Task: estimate the rSCAN result for FeCo2Ga (Fm-3m) (+2.4% biaxial strain in the (001) plane).
Answer: DOS near EF (about ±0.2 eV) 0.454 states/eV per atom, average vF 4.449 10⁵ m/s, spin polarization P close to the Fermi level -18.98 % and highest spin moment of any atom 2.936 μB

Task: estimate the GGA-PBEsol result for rhombohedral TaS (No. 166).
Answer: DOS near EF (about ±0.2 eV) 0.878 states/eV per atom and average vF 5.219 10⁵ m/s

Q: What does r²SCAN+rVV10 give for orthorhombic Ba₂CuO₃ (No. 71) (uniaxial [001] strain of -1%)?
A: The DOS near EF (about ±0.2 eV) is 0.112 states/eV per atom, the energy relative to the unstrained structure is 0.756 meV atom⁻¹ and the uniaxial normal stress (compression negative) is -1.450 GPa.

Task: estimate the LDA result for rhombohedral SnGe₂C (No. 160) (biaxial ε∥ = -2%, (0001) plane).
Answer: DOS near EF (about ±0.2 eV) 0.093 states/eV per atom